We ran SCAN on PbHg4S5 [I4/mmm] (at 2 GPa) and found that its density of states within about 0.2 eV of the Fermi level is 0.278 states/eV per atom.

When Au4CdHgBr8 [Amm2] is calculated with DFT (r2SCAN), the reflectance at 589 nm is 15.71 %, the refractive index at 589 nm is 2.313, the extinction coefficient at 589 nm is 0.016, the refractive index at 193 nm is 1.697 and the extinction coefficient at 193 nm is 1.351.

We ran BEEF-vdW on GeSi5 [P2/c] (+2% biaxial strain in the (001) plane) and found that its theoretical smallest direct gap is 0.438 eV.

We ran mBEEF on CdOsBr6 [R-3] (remark: doubtful: it includes the strain energy of another functional's geometry) and found that its energy of formation is -0.4 eV per atom.

We ran DFT (r2SCAN) on Mn2HfTeO8 [Cmmm] (spins ferromagnetic) (remark: doubtful: it relaxed to a cell whose proportions differ from the given one's by over 8%) and found that its energy of formation is -2.2 eV per atom.

We ran DFT-PBEsol on Li2UO4 [Cmmm] (remark: doubtful) and found that its mean electron mass is 8.13 electron masses.

When FeCo2Ga [P4/mmm] is calculated with PBEsol+DMFT, the largest lasting moment of a d shell in the paramagnet is 2.466 μB and the largest instantaneous moment of a d shell is 2.696 μB.

We ran DFT (r2SCAN) on Fe4Co3PtB4 [Amm2] and found that its density is 9.358 g/cm³, its mean distance to the nearest neighbour is 2.088 Å, its lattice constant a is 7.174 Å, its lattice constant b is 4.288 Å, its lattice constant c is 7.366 Å and its mean distance from the Pt site to its 15 nearest neighbours is 2.563 Å.

We ran DFT (LDA) on trigonal Se (remark: doubtful: it relaxed to a cell whose proportions differ from the given one's by over 8%) and found that its hole mass (harmonic mean over directions) is 0.130 m_e. In experiments on it, the hole mass is 1.4 m_e (trigonal, density-of-states).

We ran hybrid DFT (HSE06) on Na5NpO6 [C2/m] (+2.25% biaxial strain in the (100) plane) (remark: doubtful) and found that its hole mass (harmonic mean over directions) is 3.303 m_e.

We ran hybrid DFT (HSE06) on MgVF6 [P4/mmm] (P4/mmm order with 33% unlike pairs) and found that its largest spin moment on one atom is 1.003 μB.

We ran LAK on TaTcIrAl [P-43m] and found that its density of states within about 0.4 eV of the Fermi level is 0.171 states/eV per atom and its energy relative to the F-43m order is 48.30 meV/atom.

When NbMoRu2Co2 [Cm] (-1% biaxial strain in the (001) plane) is calculated with DFT-PBEsol, the volume is 13 Å³ per atom.

We ran DD-RSH-CAM on MgGeP2 [I-42d] (at 4.5 GPa) and found that its theoretical band gap is 1.9 eV. As measured, MgGeP2 (sphalerite, F-43m) at ambient pressure has a band gap of 2.0 eV.

When ScAl6GaP8 [P3m1] is calculated with WC, the hole mass (harmonic mean over directions) is 0.421 m_e.

We ran DFT (r2SCAN) on LiCo2SbSe4 [I-42m] (-1% biaxial strain in the (001) plane) and found that its strain normal to the (001) plane is 1.334 %.